r²SCAN+SOC gives electrons in Na2TiO3 [C2/c] a Seebeck coefficient at 600 K and a carrier concentration of 1e+18 cm⁻³ of -764 μV/K, a Seebeck coefficient at 600 K and a carrier concentration of 1e+19 cm⁻³ of -566 μV/K, a Seebeck coefficient at 600 K and a carrier concentration of 1e+20 cm⁻³ of -368 μV/K and a Seebeck coefficient at 600 K and a carrier concentration of 1e+21 cm⁻³ of -178 μV/K.
HSE06+SOC predicts that p-type carriers in monoclinic Ba2Si3O8 [P21] (remark: The holes are so heavy that they may hop rather than move in bands, which the calculation assumes) has a Seebeck coefficient at 600 K and a carrier concentration of 1e+18 cm⁻³ of 767 μV/K, a Seebeck coefficient at 600 K and a carrier concentration of 1e+19 cm⁻³ of 568 μV/K, a Seebeck coefficient at 600 K and a carrier concentration of 1e+20 cm⁻³ of 370 μV/K and a Seebeck coefficient at 600 K and a carrier concentration of 1e+21 cm⁻³ of 170 μV/K.
r²SCAN+SOC gives p-type carriers in cubic PbSe2 [Pa-3] (remark: The undoped crystal's own electrons and holes change the coefficient by 10 μV/K or more up to 10¹⁸ per cm³ at 300 K, up to 10¹⁹ at 600 K and up to 10¹⁹ at 900 K, and the second set's often at heavier doping and lower temperature too. Those values hang on the gap, and on giving electrons and holes the same relaxation time. r2SCAN usually makes a gap too narrow. HSE06 gives these bands a gap of 0.32 eV) a Seebeck coefficient at 600 K and a carrier concentration of 1e+18 cm⁻³ of 123 μV/K, a Seebeck coefficient at 600 K and a carrier concentration of 1e+19 cm⁻³ of 213 μV/K and a Seebeck coefficient at 600 K and a carrier concentration of 1e+20 cm⁻³ of 107 μV/K.
HSE06+SOC gives holes in Ba5Sb3F [I4/mcm] a Seebeck coefficient at 600 K and a carrier concentration of 1e+18 cm⁻³ of 503 μV/K, a Seebeck coefficient at 600 K and a carrier concentration of 1e+19 cm⁻³ of 309 μV/K, a Seebeck coefficient at 600 K and a carrier concentration of 1e+20 cm⁻³ of 144 μV/K and a Seebeck coefficient at 600 K and a carrier concentration of 1e+21 cm⁻³ of 35 μV/K.
HSE06+SOC predicts that p-type carriers in double perovskite ReBa2LiO6 has a Seebeck coefficient at 600 K and a carrier concentration of 1e+18 cm⁻³ of 842 μV/K, a Seebeck coefficient at 600 K and a carrier concentration of 1e+19 cm⁻³ of 643 μV/K, a Seebeck coefficient at 600 K and a carrier concentration of 1e+20 cm⁻³ of 445 μV/K and a Seebeck coefficient at 600 K and a carrier concentration of 1e+21 cm⁻³ of 247 μV/K.
r²SCAN+SOC gives p-type carriers in monoclinic BeNa2B2O5 [C2/c] (remark: The holes are so heavy that they may hop rather than move in bands, which the calculation assumes) a Seebeck coefficient at 600 K and a carrier concentration of 1e+18 cm⁻³ of 849 μV/K, a Seebeck coefficient at 600 K and a carrier concentration of 1e+19 cm⁻³ of 650 μV/K, a Seebeck coefficient at 600 K and a carrier concentration of 1e+20 cm⁻³ of 452 μV/K and a Seebeck coefficient at 600 K and a carrier concentration of 1e+21 cm⁻³ of 254 μV/K.
r²SCAN+SOC predicts that p-type carriers in monoclinic AuF [P21/m] (remark: The undoped crystal's own electrons and holes change the coefficient by 10 μV/K or more up to 10²⁰ per cm³ at 300 K, up to 10²⁰ at 600 K and up to 10²⁰ at 900 K, and the second set's often at heavier doping and lower temperature too. Those values hang on the overlap, and on giving electrons and holes the same relaxation time. r2SCAN can close a real gap. HSE06 gives these bands a gap of 0.23 eV) has a Seebeck coefficient at 600 K and a carrier concentration of 1e+18 cm⁻³ of 15 μV/K, a Seebeck coefficient at 600 K and a carrier concentration of 1e+19 cm⁻³ of 17 μV/K, a Seebeck coefficient at 600 K and a carrier concentration of 1e+20 cm⁻³ of 36 μV/K and a Seebeck coefficient at 600 K and a carrier concentration of 1e+21 cm⁻³ of 25 μV/K.
r²SCAN+SOC predicts that p-type carriers in orthorhombic AlTlSiO4 [Pnma] has a Seebeck coefficient at 600 K and a carrier concentration of 1e+18 cm⁻³ of 821 μV/K, a Seebeck coefficient at 600 K and a carrier concentration of 1e+19 cm⁻³ of 622 μV/K, a Seebeck coefficient at 600 K and a carrier concentration of 1e+20 cm⁻³ of 424 μV/K and a Seebeck coefficient at 600 K and a carrier concentration of 1e+21 cm⁻³ of 226 μV/K.